{"compound": "gaseous TeCl2", "system": "name: tellurium dichloride", "method": "r2SCAN-D4//ωB97X-D3(BJ)", "remark": "not checked against measurements", "vertical ionization energy [eV]": 8.65, "adiabatic ionization energy [eV]": 8.63, "vertical electron affinity [eV]": 0.97, "anion vertical detachment energy [eV]": 3.50}
{"compound": "gaseous WCp", "system": "name: (cyclopentadienyl)tungsten", "method": "CCSD(T)//ωB97X-D3(BJ)", "remark": "not checked against measurements; a ground state's spin is unsure; a structure keeps a stray imaginary mode", "vertical ionization energy [eV]": 6.19, "vertical electron affinity [eV]": 0.97, "adiabatic electron affinity [eV]": 1.02}
{"compound": "gaseous SnF4(NMe3)", "system": "name: tetrafluoro(trimethylamine)tin", "method": "B2GP-PLYP-D3(BJ)//ωB97X-D3(BJ)", "remark": "not checked against measurements", "vertical ionization energy [eV]": 11.49, "adiabatic ionization energy (the cation is in loosely held pieces) [eV]": 9.01, "vertical electron affinity [eV]": 0.03, "adiabatic electron affinity [eV]": 1.37, "anion vertical detachment energy [eV]": 2.90}
{"compound": "gaseous BMe(NEtMe)", "system": "name: (ethylmethylamido)(methyl)boron", "method": "PBE0-D3(BJ)//ωB97X-D3(BJ)", "remark": "not checked against measurements", "vertical ionization energy [eV]": 6.97, "adiabatic ionization energy [eV]": 5.59}
{"compound": "gaseous InHF2", "system": "name: difluorohydridoindium", "method": "r2SCAN-D4//ωB97X-D3(BJ)", "remark": "not checked against measurements", "vertical ionization energy [eV]": 12.03, "adiabatic ionization energy (the cation is rearranged) [eV]": 8.86, "vertical electron affinity [eV]": 0.37, "adiabatic electron affinity [eV]": 1.61, "anion vertical detachment energy [eV]": 2.59}
{"compound": "gaseous Ga(O)Me", "system": "name: methyloxogallium", "method": "CCSD(T)//ωB97X-D3(BJ)", "remark": "not checked against measurements", "vertical ionization energy [eV]": 9.74, "adiabatic ionization energy [eV]": 9.46, "adiabatic electron affinity [eV]": 0.52, "anion vertical detachment energy [eV]": 1.31}
{"compound": "gaseous CH3CF2", "system": "name: 1,1-difluoroethyl radical", "method": "CCSD(T)//ωB97X-D3(BJ)", "remark": "not checked against measurements", "vertical ionization energy [eV]": 9.21, "anion vertical detachment energy [eV]": 1.68}
{"compound": "gaseous AlMe2(NEt2)", "system": "name: (diethylamido)dimethylaluminium", "method": "ωB97M-V//ωB97X-D3(BJ)", "vertical ionization energy [eV]": 7.97}
{"compound": "gaseous TiCl2Br", "system": "name: bromodichlorotitanium", "method": "PBE0-D3(BJ)//ωB97X-D3(BJ)", "vertical ionization energy [eV]": 9.11}
{"compound": "gaseous TiCl3(OMe)", "system": "name: trichloro(methoxo)titanium", "method": "ωB97M-V//ωB97X-D3(BJ)", "remark": "not checked against measurements", "vertical ionization energy [eV]": 11.28, "adiabatic ionization energy [eV]": 10.71, "vertical electron affinity [eV]": 1.65}
{"compound": "gaseous AlCl2(NiPr2)", "system": "name: dichloro(diisopropylamido)aluminium", "method": "B2GP-PLYP-D3(BJ)//ωB97X-D3(BJ)", "vertical ionization energy [eV]": 8.47}
{"compound": "gaseous GaBr3(PMe3)", "system": "name: tribromo(trimethylphosphine)gallium", "method": "ωB97M-V//ωB97X-D3(BJ)", "remark": "not checked against measurements", "vertical ionization energy [eV]": 9.50, "adiabatic ionization energy [eV]": 8.97, "adiabatic electron affinity [eV]": 0.92, "anion vertical detachment energy [eV]": 2.46}
{"compound": "gaseous H2Se", "system": "name: hydrogen selenide", "method": "CCSD(T)//ωB97X-D3(BJ)", "vertical ionization energy [eV]": 9.80}
{"compound": "gaseous ZnCl2(OMe2)", "system": "name: dichloro(dimethyl ether)zinc", "method": "B2GP-PLYP-D3(BJ)//ωB97X-D3(BJ)", "remark": "not checked against measurements", "vertical ionization energy [eV]": 10.61, "adiabatic ionization energy [eV]": 10.03, "adiabatic electron affinity (the anion is in loosely held pieces) [eV]": 0.57, "anion vertical detachment energy (the anion is in loosely held pieces) [eV]": 2.56}
{"compound": "gaseous IrH(CO)3", "system": "name: tricarbonylhydridoiridium", "method": "PBE0-D3(BJ)//ωB97X-D3(BJ)", "remark": "not checked against measurements", "vertical ionization energy [eV]": 8.67, "adiabatic ionization energy [eV]": 8.60, "vertical electron affinity [eV]": 1.30, "adiabatic electron affinity [eV]": 1.51, "anion vertical detachment energy [eV]": 1.57}
{"compound": "gaseous MoF5(NH2)", "system": "name: amidopentafluoromolybdenum", "method": "PBE0-D3(BJ)//ωB97X-D3(BJ)", "remark": "not checked against measurements", "vertical ionization energy [eV]": 11.56, "adiabatic ionization energy [eV]": 10.23, "vertical electron affinity [eV]": 2.75, "adiabatic electron affinity [eV]": 3.50, "anion vertical detachment energy [eV]": 3.94}
{"compound": "gaseous NMe2", "system": "name: dimethylaminyl radical", "method": "B2GP-PLYP-D3(BJ)//ωB97X-D3(BJ)", "remark": "not checked against measurements", "vertical ionization energy [eV]": 9.58, "vertical electron affinity [eV]": 0.28, "anion vertical detachment energy [eV]": 0.54}
{"compound": "gaseous Hf(EtCp)", "system": "name: (ethylcyclopentadienyl)hafnium", "method": "r2SCAN-D4//ωB97X-D3(BJ)", "remark": "not checked against measurements", "vertical ionization energy [eV]": 5.81, "vertical electron affinity [eV]": 0.39}
{"compound": "gaseous In(allyl)Me", "system": "name: (allyl)(methyl)indium", "method": "CCSD(T)//ωB97X-D3(BJ)", "remark": "not checked against measurements", "vertical ionization energy [eV]": 6.67, "adiabatic ionization energy [eV]": 5.91, "vertical electron affinity [eV]": 1.19}
{"compound": "gaseous Si(OMe)2(OEt)", "system": "name: ethoxodimethoxosilicon", "method": "r2SCAN-D4//ωB97X-D3(BJ)", "remark": "not checked against measurements", "vertical ionization energy [eV]": 7.52, "adiabatic ionization energy [eV]": 6.11, "vertical electron affinity [eV]": 0.37, "adiabatic electron affinity [eV]": 1.24, "anion vertical detachment energy [eV]": 2.09}
{"compound": "gaseous SiF3(OSiMe3)", "system": "name: trifluoro(trimethylsiloxy)silane", "method": "ωB97M-V//ωB97X-D3(BJ)", "remark": "not checked against measurements", "vertical ionization energy [eV]": 10.86, "adiabatic ionization energy [eV]": 9.76}
{"compound": "gaseous ZnH(SMe)", "system": "name: hydrido(methanethiolato)zinc", "method": "r2SCAN-D4//ωB97X-D3(BJ)", "remark": "not checked against measurements", "vertical ionization energy [eV]": 8.82, "adiabatic ionization energy [eV]": 8.68, "adiabatic electron affinity [eV]": 0.25, "anion vertical detachment energy [eV]": 1.12}
{"compound": "gaseous MoS3", "system": "name: molybdenum trisulfide", "method": "B2GP-PLYP-D3(BJ)//ωB97X-D3(BJ)", "remark": "not checked against measurements; spin-contaminated", "vertical ionization energy [eV]": 9.32, "adiabatic electron affinity [eV]": 3.10, "anion vertical detachment energy [eV]": 3.66}
{"compound": "gaseous SiCpMe3", "system": "name: (cyclopentadienyl)trimethylsilane", "method": "B2GP-PLYP-D3(BJ)//ωB97X-D3(BJ)", "remark": "not checked against measurements", "vertical ionization energy [eV]": 8.16, "adiabatic ionization energy [eV]": 7.76}